| crystal | system | method | remark | result |
|---|---|---|---|---|
| 1H-WSe$_2$ monolayer (free-standing) with two nearest-possible Se vacancies on opposite faces, plus one H atom | at the penetration transition state | rev-vdW-DF2 on r2SCAN+rVV10 geometries | - | total magnetization 1 Bohr magnetons |
| hydroxylated ($\bar{1}$11) surface of monoclinic HfO$_2$ with 2.3 terminal OH/nm² and 2.3 bridging OH/nm² | band of the Mo-C stretch of C bonded to Mo and O (the higher in wavenumber of 2 such; one mode per cell) at the reacting site after the step Mo(CO)6 → Mo(CO)5* + CO, 1.3 nm² supercell | DFT-PBEsol | not checked against measurements; the product may have lower forms | integrated IR absorption intensity per cell, polarised along the surface normal 2.1 km/mol |